Calculated properties

When a neutral vacant tellurium site (Vac_Te) (site 2 of 3) in Mo₂SeTe₃ (P-3m1) (supercell of 36 atoms) is calculated with rev-vdW-DF2, the average outward movement of the atoms coordinating the defect site is 0.110 angstrom and the largest host-atom relaxation distance is 0.184 angstrom.

When a neutral vacant nitrogen site (Vac_N) (site 2 of 2) in Ti₅CN₄ (R-3m) (supercell of 40 atoms) is calculated with PBEsol, the average outward movement of the atoms coordinating the defect site is 0.067 angstrom and the largest host-atom relaxation distance is 0.067 angstrom.

When a neutral vacant oxygen site (Vac_O) (next to 2 Nb and 1 W) in HfW₂NbO₈ (P2/m) (supercell of 24 atoms) is calculated with PBEsol, the average outward movement of the atoms coordinating the defect site is -0.338 angstrom and the largest host-atom relaxation distance is 0.510 angstrom.

When a neutral vacant aluminum site (Vac_Al) (6-fold site) in GaAlO₃ (Cm) (supercell of 30 atoms) is calculated with PBE, the average outward movement of the atoms coordinating the defect site is 0.229 angstrom and the largest host-atom relaxation distance is 0.407 angstrom.

We ran PBEsol on neutral zinc on the phosphorus site (Zn_P) in chalcopyrite-type zinc tin phosphide (supercell of 32 atoms) and found that its average outward movement of the atoms coordinating the defect site is 0.121 angstrom and its largest host-atom relaxation distance is 0.341 angstrom.

We ran PBE on a neutral vacant oxygen site (Vac_O) (next to 2 Hf and 1 Ir) in HfRu₂IrO₈ (Pmmm) (supercell of 24 atoms) and found that its average outward movement of the atoms coordinating the defect site is -0.102 angstrom and its largest host-atom relaxation distance is 0.303 angstrom.

We ran PBEsol on neutral hafnium on the titanium site (Hf_Ti) (site 1 of 2) in HfWTi₂O₈ (Cmm2) (supercell of 24 atoms) and found that its average outward movement of the atoms coordinating the defect site is 0.076 angstrom and its largest host-atom relaxation distance is 0.120 angstrom.

When a neutral vacant tin site (Vac_Sn) (site 3 of 4) in Sn₄GeSi₇ (Pm) (supercell of 24 atoms) is calculated with PBEsol, the average outward movement of the atoms coordinating the defect site is -0.254 angstrom and the largest host-atom relaxation distance is 0.816 angstrom.

When neutral tantalum on the ruthenium site (Ta_Ru) (site 1 of 2) in ScTaRu₂Si₂ (Pmn2₁) (supercell of 24 atoms) is calculated with PBE, the average outward movement of the atoms coordinating the defect site is 0.146 angstrom and the largest host-atom relaxation distance is 0.295 angstrom.

When a neutral vacant beryllium site (Vac_Be) in BeGePAs (R3m) (supercell of 28 atoms) is calculated with PBEsol, the average outward movement of the atoms coordinating the defect site is -0.180 angstrom and the largest host-atom relaxation distance is 0.181 angstrom.

When a neutral O vacancy (site 4 of 5) in Pb2TiSnO6 (Amm2) (30-atom cell) is calculated with PBEsol, the average outward movement of the atoms coordinating the defect site is -0.309 angstrom and the largest host-atom relaxation distance is 0.314 angstrom.

We ran PBEsol on neutral tantalum on the lithium site (Ta_Li) in ferroelectric lithium tantalate (R3c) (supercell of 40 atoms) and found that its average outward movement of the atoms coordinating the defect site is 0.009 angstrom and its largest host-atom relaxation distance is 0.177 angstrom.

When a neutral vacant oxygen site (Vac_O) (6-fold site) in Sr₂ZnMoO₆ (I4/m) (supercell of 30 atoms) is calculated with r²SCAN, the average outward movement of the atoms coordinating the defect site is 0.063 angstrom and the largest host-atom relaxation distance is 0.304 angstrom.

When a neutral vacant niobium site (Vac_Nb) in TiNbSi₄ (Amm2) (supercell of 30 atoms) is calculated with PBEsol, the average outward movement of the atoms coordinating the defect site is -0.121 angstrom and the largest host-atom relaxation distance is 0.208 angstrom.

When a neutral vacant selenium site (Vac_Se) (site 4 of 4) in InGa₃Se₄ (P3m1) (supercell of 32 atoms) is calculated with PBE+D3(BJ), the average outward movement of the atoms coordinating the defect site is -0.266 angstrom and the largest host-atom relaxation distance is 0.276 angstrom.

We ran PBEsol on neutral germanium on the tin site (Ge_Sn) in Si₄Ge₃Sn (Cm) (supercell of 32 atoms) and found that its average outward movement of the atoms coordinating the defect site is -0.117 angstrom and its largest host-atom relaxation distance is 0.143 angstrom.

We ran r²SCAN on a neutral vacant hafnium site (Vac_Hf) (next to 2 Hf, 10 Si and 2 Ta) in Hf₃TaSi₈ (C222) (supercell of 24 atoms) and found that its average outward movement of the atoms coordinating the defect site is -0.036 angstrom and its largest host-atom relaxation distance is 0.235 angstrom.

We ran PBE on a neutral vacant oxygen site (Vac_O) (site 2 of 4) in Zr₂GeSiO₈ (Cmm2) (supercell of 24 atoms) and found that its average outward movement of the atoms coordinating the defect site is -0.046 angstrom and its largest host-atom relaxation distance is 0.373 angstrom.

We ran r²SCAN on a neutral vacant aluminum site (Vac_Al) (site 1 of 4) in InGaAl₄N₆ (Cm) (supercell of 24 atoms) and found that its average outward movement of the atoms coordinating the defect site is 0.173 angstrom and its largest host-atom relaxation distance is 0.215 angstrom.

When a neutral Al vacancy (site 1 of 2) in GaAlAs2 (R3m) (32-atom cell) is calculated with PBE, the average outward movement of the atoms coordinating the defect site is -0.111 angstrom and the largest host-atom relaxation distance is 0.263 angstrom.

When neutral tungsten on the molybdenum site (W_Mo) in W₇Mo (P-4m2) (supercell of 32 atoms) is calculated with r²SCAN, the average outward movement of the atoms coordinating the defect site is 0.000 angstrom and the largest host-atom relaxation distance is 0.013 angstrom.

We ran PBEsol on a neutral vacant tungsten site (Vac_W) in WNi (P4/mmm) (supercell of 32 atoms) and found that its average outward movement of the atoms coordinating the defect site is -0.035 angstrom and its largest host-atom relaxation distance is 0.085 angstrom.

When a neutral vacant manganese site (Vac_Mn) (next to 4 Mn and 4 Si) in inverse Heusler Mn₂RuSi (supercell of 32 atoms) is calculated with PBEsol (remark: doubtful), the average outward movement of the atoms coordinating the defect site is -0.066 angstrom and the largest host-atom relaxation distance is 0.068 angstrom.

We ran PBE+D3(BJ) on a neutral vacant tantalum site (Va_Ta) in VTaSe₄ (P-6m2) (supercell of 24 atoms) and found that its average outward movement of the atoms coordinating the defect site is -0.016 angstrom and its largest host-atom relaxation distance is 0.092 angstrom.

We ran PBE on a neutral vacant silicon site (Vac_Si) (6-fold site) in Si₂GeN₄ (Imma) (supercell of 28 atoms) and found that its average outward movement of the atoms coordinating the defect site is 0.372 angstrom and its largest host-atom relaxation distance is 0.611 angstrom.

When neutral cadmium on the magnesium site (Cd_Mg) (site 1 of 3) in Mg₃CdZn₂O₆ (Pm) (supercell of 24 atoms) is calculated with PBE, the average outward movement of the atoms coordinating the defect site is 0.177 angstrom and the largest host-atom relaxation distance is 0.228 angstrom.

When a neutral vacant silicon site (Vac_Si) in strontium disilicide (SrSi₂) (R-3m) (supercell of 36 atoms) is calculated with PBEsol, the average outward movement of the atoms coordinating the defect site is 0.150 angstrom and the largest host-atom relaxation distance is 0.170 angstrom.

When a neutral vacant barium site (Vac_Ba) (site 1 of 3) in Ba₃ZrSnO₇ (I4mm) (supercell of 24 atoms) is calculated with PBE, the average outward movement of the atoms coordinating the defect site is 0.056 angstrom and the largest host-atom relaxation distance is 0.111 angstrom.

We ran PBEsol on a neutral Mg vacancy in MgH2MoO5 (P-1) (36-atom cell) and found that its average outward movement of the atoms coordinating the defect site is 0.001 angstrom and its largest host-atom relaxation distance is 1.980 angstrom.

When neutral osmium on the antimony site (Os_Sb) in filled skutterudite EuOs₄Sb₁₂ (supercell of 34 atoms) is calculated with PBE, the average outward movement of the atoms coordinating the defect site is -0.254 angstrom and the largest host-atom relaxation distance is 0.381 angstrom.

When neutral zirconium on the aluminum site (Zr_Al) (next to 8 Al, 2 W and 2 Zr) in ZrWAl₆ (C2/m) (biaxial ε_∥ = +1% on (001) ≡ {101}_tet, 24 atoms/cell) is calculated with PBEsol, the average outward movement of the atoms coordinating the defect site is 0.048 angstrom and the largest host-atom relaxation distance is 0.202 angstrom.

When a neutral vacant silicon site (Vac_Si) (site 1 of 10) in SnGeSi₁₀ (Cm) (supercell of 36 atoms) is calculated with r²SCAN, the average outward movement of the atoms coordinating the defect site is -0.213 angstrom and the largest host-atom relaxation distance is 0.433 angstrom.